Calculated properties

At the DFT-PBEsol level, vanadium-site molybdenum (next to 4 Al and 8 V) in V<sub>5</sub>Al<sub>3</sub> (C2/m) (1 of 20 replaced) shows a DOS near E<sub>F</sub> (about ±0.4 eV) of 0.878 states/eV per atom. At the optB88-vdW level, a neutral titanium-on-tantalum antisite defect in TiTa<sub>2</sub>NbC<sub>4</sub> (P4/mmm) (32-atom supercell) shows a DOS near E<sub>F</sub> (about ±0.4 eV) of 0.324 states/eV per atom. At the DFT-HSE06 level, Ti<sub>2</sub>TaNbAl<sub>10</sub>Hg<sub>2</sub> (Pmm2) (dopants on nearby sites) shows a DOS near E<sub>F</sub> (about ±0.4 eV) of 0.376 states/eV per atom. According to DFT-HSE06, copper-site tungsten in Heusler TiCu<sub>2</sub>Al (1 of 16 replaced) has a DOS near E<sub>F</sub> (about ±0.4 eV) of 0.310 states/eV per atom. At the optPBE-vdW level, bismuth-site germanium in CaAuBi (Cmc2<sub>1</sub>) (1 of 8 replaced) shows a DOS near E<sub>F</sub> (about ±0.4 eV) of 0.156 states/eV per atom. According to DFT-HSE06, zirconium-site magnesium in ZrS (zirconium monosulfide) (P4/nmm) (x_Mg = 25%) has a DOS near E<sub>F</sub> (about ±0.4 eV) of 0.196 states/eV per atom. At the DFT-PBEsol level, TaVCr<sub>4</sub>Mo<sub>2</sub> (P-4m2) shows a DOS near E<sub>F</sub> (about ±0.4 eV) of 0.625 states/eV per atom. At the MS1 level, Pt<sub>4</sub>SSe<sub>3</sub>Te<sub>4</sub> (Pm) shows a DOS near E<sub>F</sub> (about ±0.4 eV) of 0.302 states/eV per atom.